Calculated properties

Q: What does LDA give for Ni2AuIn in P4/mmm, no. 123 (remark: doubtful: it includes the strain energy of another functional's geometry)?
A: The formation energy is -0.13 eV atom⁻¹.

Q: What does PET-OMAD-S (machine-learned potential) give for RbAgC2 in P4_2/mmc, no. 131?
A: The formation energy is 0.46 eV atom⁻¹.

Task: estimate the PBEsol result for SrLi2Pd in Cmcm, no. 63.
Answer: formation energy -0.29 eV atom⁻¹

Task: estimate the vdW-DF3-opt2 result for BaAu3Ga in I4mm, no. 107 (remark: doubtful: it includes the strain energy of another functional's geometry).
Answer: formation energy -0.57 eV atom⁻¹

Q: What does SevenNet-l3i5 (machine-learned potential) give for RhAu4 in Immm, no. 71?
A: The formation energy is 0.09 eV atom⁻¹.

Task: estimate the r2SCAN result for Mg2ScAu2Ga2 in R-3m.
Answer: formation energy -0.59 eV atom⁻¹

Q: What does HSE06+D3(BJ) give for In2Te3 in P3m1, no. 156 (remark: doubtful: it includes the strain energy of another functional's geometry)?
A: The formation energy is -0.06 eV atom⁻¹.
In experiments on In2Te3 (F-43m), the formation enthalpy is -192 kJ/mol.

Q: What does LDA give for MgZrPd in P-62m, no. 189?
A: The formation energy is -0.47 eV atom⁻¹.

Task: estimate the MS-PBEl result for Sn4Zn4Se7Te in P3m1 (remark: doubtful: it includes the strain energy of another functional's geometry).
Answer: formation energy -0.36 eV atom⁻¹

Q: What does r2SCAN give for Ca2HfSnPN3 in Pm, no. 6?
A: The formation energy is -0.97 eV atom⁻¹.

Q: What does r²SCAN+rVV10 give for Ti4Rh4As3P in Pm, no. 6 (remark: doubtful: it includes the strain energy of another functional's geometry)?
A: The formation energy is -1.05 eV atom⁻¹.

Task: estimate the OFR2 result for AlMnPd6 in P4/mmm.
Answer: formation energy -0.43 eV atom⁻¹

Q: What does HSE06 give for ordered PtGe0.5Sn0.5 in Fdd2, no. 43?
A: The formation energy is -0.61 eV atom⁻¹.

Q: What does r2SCAN give for WMo4Al3 in I4/mcm, no. 140?
A: The formation energy is -0.15 eV atom⁻¹.

Q: What does PBEsol give for PbMgF4 in Cmcm?
A: The formation energy is -2.89 eV atom⁻¹.

Q: What does r2SCAN give for Ti3Pd13 in P-6m2, no. 187 (remark: doubtful: it includes the strain energy of another functional's geometry)?
A: The formation energy is -0.51 eV atom⁻¹.